DFT results

At the DFT (PBEsol) level, Rh3V (Pm-3m) shows a density of states within about 0.4 eV of the Fermi energy of 0.767 states/eV per atom. At the HSE06 hybrid DFT level, substitutional Ti on the vanadium site in MnMoV2 (Fm-3m) (6.25% Ti-doped) shows a density of states within about 0.4 eV of the Fermi energy of 0.543 states/eV per atom. At the mBEEF level, Pt3CaB (P-31m) shows a density of states within about 0.4 eV of the Fermi energy of 0.278 states/eV per atom. According to DFT (PBEsol), ordered W0.6Mo0.4Si2 (I4/mmm) has an elastic stiffness constant C33 of 547.4 GPa, an elastic stiffness constant C44 of 209.2 GPa and a Poisson's ratio νH in the Hill approximation of 0.164. According to DFT-LDA, substitutional Ag on the Nb site (site 2 of 2) in niobium trisulfide-I (P-1) (sublattice concentration 1/8) has a calculated E_gap (HOMO-LUMO) of 0.085 eV. According to SevenNet-l3i5 (machine-learned potential), PdV (Pnma) has a volume per atom of 14 Å³ per atom. At the HSE06 hybrid DFT level, a neutral S vacancy (site 2 of 2) in Cd5S2Se3 (Cm) (30-atom cell) shows a calculated widest band gap in the vicinity of the Fermi level of 1.684 eV and a calculated E_gap (HOMO-LUMO) of 1.684 eV. According to r2SCAN meta-GGA, CdSr2PAs (Cmc21) has a formation energy of -1.1 eV atom⁻¹. At the PET-OMat-S (machine-learned potential) level, Mg3LiLa6Sr2 (I4mm) shows a modulus of rigidity (Hill average) of 13.43 GPa, an E_VRH of 33.72 GPa, an ω_max(Γ) of the simulation cell of 257.4 cm-1, a ΔE_mix vs. P4/mmm SrLa3Mg2 and P4/mmm SrLa3Li2 of -0.691 meV atom⁻¹, a Poisson's ratio νH in the Hill approximation of 0.255 and a longitudinal sound velocity vl (polycrystalline) of 3.116 km s⁻¹. According to r2SCAN+rVV10, a (010)-oriented surface of Fe3Si4 (C2/m) (9.0 Å thick) has a WF of 4.7 eV. At the r2SCAN meta-GGA level, a (10-11)-oriented surface of Sn2SrGe2 (P-3m1) (10.6 Å thick) shows a mean nearest-neighbour (NN) spacing of 2.855 angstrom, a slab thickness between the outermost nuclei of 9.717 angstrom and a smallest interatomic separation of 2.729 angstrom. At the HSE06 hybrid DFT level, a (001)-oriented surface of SnIn4Mg4 (I4/mmm) (6.6 Å thick) (remark: doubtful) shows a density of states within about 0.2 eV of the Fermi energy of 0.395 states/eV per atom.